DFT results

r2SCAN with HSE06 band edges gives the nitrogen interstitial in B4 zinc(II) oxide (dopant-favourable growth limit, μ_N − μ_N(elemental) = -1.03 eV) (remark: a lower state may be missing; not checked against measurements) an E_f(q = +1, E_F = E_VBM) of 3.34 eV, an E_f(q = 0, E_F = E_VBM) of 5.30 eV, an E_f(q = -1, E_F = E_VBM) of 8.49 eV and a defect formation energy at mid-gap of 4.61 eV. non-spin-polarized r2SCAN+rVV10//rev-vdW-DF2 in VASP gives the cleavage of Nb(CH₃)₃Cl₂ adsorbed on NbSi₂(10-12) into Nb(CH₃)₂Cl₂ and CH₃ surface species (remark: the same calculation in rev-vdW-DF2 missed its lab check; these minima needn't be the lowest) a ΔE‡_fwd relative to the local minimum adjoining the TS on the reactant side of 0.109 eV and an E_a,rev from the local minimum directly following the TS of 1.178 eV. r2SCAN+rVV10 gives a wurtzite-type GaN(0001) capacitor with O-terminated IrO₂(101) electrodes at zero bias (8 cation planes thick, rutile IrO2 strained to fit the film, single domain, planes counted from the interface that the polarization points away from) (remark: not checked against measurements; the electrode is strained by up to 5.6%; an interface reacted) an out-of-plane polar cation–anion displacement in cation layer 7 of 0.65 Å and an out-of-plane polar cation–anion displacement in cation layer 8 of 0.65 Å. PBEsol on rescaled r2SCAN geometries predicts that a freestanding 0.47-nm-thick (100)-oriented thin film of molybdenum (space group Im-3m, #229) (3 ML, T = 300 K, I ∥ [001]) (remark: not checked against measurements) has a G_ball/W of 10.5 G₀/nm, a Sharvin conductance per unit cross section G_Sh/A of 1.74 ×10¹⁵ S/m², a per-area ballistic conductance ratio (G/A)/(G/A)_bulk of 1.32, a conductivity relative to bulk at the same constant relaxation time of 0.777 and a majority-spin ballistic conductance fraction G_maj/(G_maj + G_min) of 61 %. optB88-vdW//rev-vdW-DF2 predicts that SiF3CH3 adsorbed on Ru(0001) (remark: the same calculation in rev-vdW-DF2 missed its lab check) has an E_ads (negative if bound) of -0.39 eV and a formation energy relative to CH₄(g), SiH₄(g), HF(g) and H₂(g) of -4.41 eV. ωB97M-V/C-PCM//B3LYP-D4 gives the aqueous cleavage of the B-O bond of B(OH)2-OSi(OH)3 (a cluster model of borosilicate glass) by HF2⁻ with NH4⁺ (associative reaction path, 1 M etchant as a preformed complex, 3 added explicit waters) (remark: this method missed its lab check) a ΔG(separated reactants → product complex) at 25 °C of -15.6 kJ/mol. ωB97M-V/SMD//B3LYP-D4 gives the aqueous Ge–Sn oxidation reaction between H₂O₂ and the GeH₃–SnH₃ molecular cluster model of GeSn (microsolvated by 3 additional waters, 1 mol/L etchant, concerted oxidation) (remark: this method missed its lab check) a Gibbs energy of activation at 25 °C taken as the largest increase from the reactants or any preceding minimum of 157.9 kJ/mol, a log₁₀(k_TST/s⁻¹) per bond (25 °C, [etchant] = 1 M) of -14.9 and a log k_2 (Eyring, per bond, k_2 in M⁻¹ s⁻¹, 25 °C, infinite dilution) of -14.9. r2SCAN with HSE06 band edges predicts that the tantalum interstitial in cubic boron arsenide (space group F-43m, #216) (dopant-favourable growth limit, μ_Ta − μ_Ta(elemental) = -1.83 eV) (remark: a lower state may be missing; the defect may not keep this charge in a larger cell; an unsure finite-size correction; not checked against measurements) has an E_f(q = +3, E_F = E_VBM) of 7.26 eV. LDA on rescaled PBEsol geometries predicts that the (775) surface of Ir (space group Fm-3m) (unreconstructed, vicinal to (111)) (remark: not checked against measurements) has a work function of 5.67 eV. Experimentally, Ir (fcc, Fm-3m) has a work function of 5.27 eV. HSE06 hybrid DFT gives an O vacancy with 2 N in place of 2 O beside it near the interface of amorphous Al2O3 on amorphous InGaZnO4 (0.2 Å into the amorphous InGaZnO4 from interface 1) (remark: one site in one model; one charge is only metastable; this method missed its lab check) a Fermi level above the amorphous InGaZnO₄ VBM at which charge states 0 and -1 have equal formation energy of 3.90 eV, a Fermi level above the amorphous InGaZnO₄ VBM at which charge states 0 and -2 have equal formation energy of 3.45 eV and a Fermi level above the amorphous InGaZnO₄ VBM at which charge states -1 and -2 have equal formation energy of 3.01 eV. r2SCAN+rVV10//rev-vdW-DF2 gives the reaction SiClF* → SiCl* + F* on Si-terminated IrSi(011) (axes b < a < c) (remark: the same calculation in rev-vdW-DF2 missed its lab check) a transition-state energy relative to the adsorbed reactant of 0.48 eV. ωB97M-V//r2SCAN+rVV10 gives the reaction Al* + BF3(g) → [1 B in Al's place]* + AlF3(g) at a top Al atom (originally bonded to 3 O) on bare amorphous Al₂O₃ surface (1.11 nm^2 surface supercell) (remark: not checked against measurements; one patch of a glass that a learned potential made) a ΔE_conv of -0.22 eV. PBE0-D3(BJ)/SMD//B3LYP-D4 predicts that the aqueous oxidation of the Si-Si bond of Si(OH)3-SiH3 (a cluster model of silicon) by H2O2 with F⁻ (3 further explicit waters, etchant at 1 mol/L, its parts already together, an alternative to the lowest path found, multistep oxidation) (remark: this method missed its lab check) has a Gibbs energy of activation at 25 °C taken as the largest increase from the reactants or any preceding minimum of 68.8 kJ/mol. RPA+rSE@PBEsol//r2SCAN+rVV10 predicts that H₂O on β-Si₃N₄(0001) (6.0 Si-H/nm², 6.0 NH/nm²) (molecularly adsorbed at 0.67 per nm²) (remark: not checked against measurements) has an adsorption energy E_ads (negative = exothermic) of -0.39 eV. rev-vdW-DF2 predicts that the reaction Rh(acac)3* + H* → Rh(acac)2* + Hacac* on Rh(211) (Hacac: acetylacetone (enol), acac: acetylacetonate) (remark: the saddle is only one stage's, and another may be higher; DFT didn't follow the whole path) has a TS Rh···O distance (bond cleavage) of 2.15 Å, an oxygen-hydrogen distance in the activated complex (bond being formed) of 2.71 Å, a magnitude of the imaginary frequency at the transition state in the rigid-slab approximation of 1143 1/cm, a net Bader charge on the adsorbate in the activated complex of -0.63 e and a ZPE correction to E_a,fwd of -0.16 eV. DFT (PBEsol) predicts that interstitial palladium diffusion in polar orthorhombic hafnia (space group Pca2₁, #29) (path: the lowest for long-range travel along one line, charge +2) (remark: not checked against measurements) has a migration energy barrier of 2.09 eV.